Within r2SCAN + harmonic transition-state theory, O_i migration in titanium disilicide (space group Fddd, orthorhombic) (parallel to [100], the direction of most rapid migration, axes a, b, c in order of increasing length) (remark: not checked against measurements; reaching this path from the most stable site may cost more) is found to have a log₁₀[D(100 °C)/(m² s⁻¹)] of -13.6, a log₁₀[D(400 °C)/(m² s⁻¹)] of -10.5, a log₁₀[D(800 °C)/(m² s⁻¹)] of -9.0, an Arrhenius activation energy Ea of diffusion at 400 °C of 0.51 eV and a log10 D0 (D0 in m²/s, T = 400 °C) of -6.6. Within PBEsol + harmonic transition-state theory on rescaled RPBE geometries and vibrations, O migration by the interstitial mechanism in Ni (space group Fm-3m) (ferromagnetic) (remark: the same calculation in RPBE missed its lab check on diffusivities) is found to have a log₁₀[D(100 °C)/(m² s⁻¹)] of -17.3, a log₁₀[D(400 °C)/(m² s⁻¹)] of -12.4, a log₁₀[D(800 °C)/(m² s⁻¹)] of -10.2, an Arrhenius activation energy Ea of diffusion at 400 °C of 0.81 eV and a log10 D0 (D0 in m²/s, T = 400 °C) of -6.4.